DFT results

We ran r2SCAN on Ti2Pd9Sn (P4/mmm, No. 123) and found that its mean Bader basin volume (Ti) is 9.6 Å³, its mean Bader basin volume (Pd) is 16.4 Å³ and its mean Bader basin volume (Sn) is 15.6 Å³. When CaRu2C2 (Fddd, No. 70) is calculated with r2SCAN, the elastic constant (C44) is 51.7 GPa, the elastic constant (C55) is 85.0 GPa and the elastic constant (C66) is 91.1 GPa. When Mn3Ni4Zn (R-3m, No. 166) is calculated with r2SCAN, the interband ε2 (3 eV) is 11 and the interband ε2 (5 eV) is 6.9. We ran r2SCAN on SmNi4Si (Cmmm, No. 65) and found that its interband ε2 (3 eV) is 9.7 and its interband ε2 (5 eV) is 6.2. We ran r2SCAN on LaPt6Ga4 (P-6m2, No. 187) and found that its volume is 16.8 Å³/atom. When Cu2FeGeS4 (I-42m) is calculated with r2SCAN, the energy above hull is 0.0 meV/atom, the cohesive energy is 3.99 eV/atom and the density is 4.33 g/cm³. Measurements on Cu2FeGeS4 (I-42m) find a density of 4.25 g/cm³ (tetragonal, experimental density). When Y2Ir3CuP4 (P-4m2, No. 115) is calculated with r2SCAN, the permittivity at 633 nm (ε1) is 0.77 and the permittivity at 633 nm (ε2) is 10. When NaTlCo2Cl6 (C2/c, No. 15) is calculated with r2SCAN+U+rVV10, the field gradient Vzz (Na) is -1.29 ×10²¹ V/m², the field gradient's asymmetry (Na) is 0.02, the quadrupole coupling size (Na) is 3.24 MHz, the highest NQR line (Na) is 1.62 MHz, the field gradient Vzz (Tl) is 6.94 ×10²¹ V/m² and the field gradient's asymmetry (Tl) is 0.50. When Tl3CdNp2O9 (P-3m1, No. 164) is calculated with r2SCAN, the energy above hull is 71 meV/atom, the cohesive energy is 4.80 eV/atom, the density is 9.43 g/cm³ and the formation energy with spin-orbit coupling is -2.028 eV/atom. When Gd2Sc2BI5 (C2/m, No. 12) is calculated with r2SCAN+rVV10, the mean electron mass is 2.00 m_e. We ran r2SCAN on BaAg2GeAs (I4mm, No. 107) and found that its bulk modulus is 61 GPa. We ran r2SCAN on Sr6Au5Sn (Immm, No. 71) and found that its plasma frequency is 3.63 eV, its rms Fermi velocity is 5.12 ×10⁵ m/s, its resistivity times mean free path is 20.6 ×10⁻¹⁶ Ω m², its lowest plasma frequency is 3.28 eV, its highest plasma frequency is 3.92 eV and its resistivity times mean free path along best axis is 17.8 ×10⁻¹⁶ Ω m². We ran r2SCAN on CsK2CdH5 (I4/mcm, No. 140) and found that its mean Bader basin volume (Cs) is 38.0 Å³, its mean Bader basin volume (K) is 23.2 Å³, its mean Bader basin volume (Cd) is 25.0 Å³ and its mean Bader basin volume (H) is 15.2 Å³. When La4AsSe3 (Cmmm, No. 65) is calculated with r2SCAN+rVV10, the absorption of a small sphere in water (400 to 700 nm) is 14 μm²/μm³ and the absorption of a small sphere in water (700 to 1350 nm) is 29 μm²/μm³. When Na2CeCl5 (Cmcm) is calculated with r2SCAN+U shifted to the HSE06 gap, the onset of direct absorption at 1 per μm is 6.18 eV, the calculated onset above band gap is 1.44 eV, the onset of direct absorption at 10 per μm is 7.66 eV, the direct absorption at 589 nm is 0.00 per μm and the efficiency of an ideal solar cell 0.5 μm thick by direct absorption is 0.0 %. We ran r2SCAN+rVV10 on Li2YCl5 (Cmcm, No. 63) and found that its hole mass (along c) is 0.75 m_e, its hole mass (along b) is 2.6 m_e and its hole mass (along a) is 12 m_e.